Calculated properties

* (111) surface of germanium with one H atop every top-layer Ge atom, etch step I(g) → I (on its neighbour Ge), with the surface's Ge-Ge parted (the first reaction of I• near the Ge-Ge back bond of (*Ge)GeI3; once the site has reacted with 2 HI), 1.25 nm² surface cell: r²SCAN+rVV10 (remark: without the halogen atom's spin-orbit coupling) ZPE contribution to the adsorption energy of the unreacted adsorbed state 0 eV
* TiN(111), with a full layer of NH in the places of the next N, reaction N-H* + Ti(OiPr)4 → N-Ti(OiPr)3* + iPrOH (first ligand exchange), 0.93 nm² surface cell: r²SCAN+rVV10 change in the pre-reaction adsorption energy on including ZPE 0.02 eV, zero-point energy correction to the reaction energy from the separated reactants to the separated products 0.02 eV
* bare amorphous HfO2 surface, etch step *HfBr3 + HBr(g) → *HfBr3-Br + H (on 1 O), where Br is shared with Hf and Hf (HBr splitting its H-Br bond; once the site has reacted with 3 HBr), 1.19 nm² surface cell: r²SCAN+rVV10 (remark: one patch of a glass that a learned potential made) ZPE contribution to the adsorption energy of the unreacted adsorbed state 0.03 eV
* Si(100)-(2×1), with one H on each dimer atom, etch step (*Si)2(*SiH)SiH + HCl(g) → (*Si)2SiHCl + *SiH2 (HCl breaking the Si-Si dimer bond; biaxially strained by +2%), 1.23 nm² cell: r²SCAN+rVV10 ZPE(adsorbed reactant state) − ZPE(separated reactants) 0.03 eV
* MgO(100) surface without adsorbates, reaction ZnEt2 → ZnEt* + Et* (dissociative adsorption), 1.41 nm² surface cell: r²SCAN+rVV10 change in the pre-reaction adsorption energy on including ZPE -0.01 eV
* β-Si3N4(0001) with 6.0 NH2 and 6.0 NH per nm², reaction N-Al(NH2)(OiPr)* + NH3 → N-Al(NH2)2* + iPrOH (co-reactant's ligand exchange; following N-H* + AlMe2(OiPr) → N-AlMe(OiPr)* + CH4 and then N-AlMe(OiPr)* + NH3 → N-Al(NH2)(OiPr)* + CH4; the grafted Al is bonded to one N and two NH2 of the surface), 1.50 nm² cell: r²SCAN+rVV10 (remark: includes a rearrangement of the surface; other bonds change too) vibrational zero-point contribution to the adsorption energy ΔE_ads in the pre-reaction complex 0.08 eV
* clean (001) facet of monoclinic WO3, reaction HfCl4 → HfCl3* + Cl* (dissociative adsorption), 1.08 nm² surface cell: r²SCAN+rVV10 change in the pre-reaction adsorption energy on including ZPE 0.03 eV, ZPE correction to the reaction energy, separated reactants → product 0.05 eV
* a-SiO2 with a surface fluorine concentration of 4.1 at./nm², etch step (*O)SiF3 + H(g) → *OH + SiF3(g) (H• breaking the last Si-O back bond, from the O side; once the site has reacted with 1 HF), r(Si–F) 1.56, 1.57 and 1.57 Å, r(Si–O) 1.61 Å in the initial state, scission of the 1.61 Å bond, 1.45 nm² cell: r²SCAN+rVV10 (remark: one patch of a glass that a learned potential made; one site of one small amorphous model; the surface is metastable, as it has a lower form) ZPE(adsorbed reactant state) − ZPE(separated reactants) 0.03 eV, zero-point energy correction to the reaction energy from separated reactants to separated products 0.21 eV
* hydroxylated In2O3 (bixbyite) (111), 3.4 bridging OH/nm^2, reaction O-H* + InCp → O-In* + CpH (first ligand exchange), 1.78 nm² surface cell: r²SCAN+rVV10 (remark: a bond of the adsorbed molecule has already changed) change in the pre-reaction adsorption energy on including ZPE 0.02 eV